First-principles data

NaCuCd4In2S8 in Amm2 | mBEEF | median photon energy hν for optical transitions 6.112 eV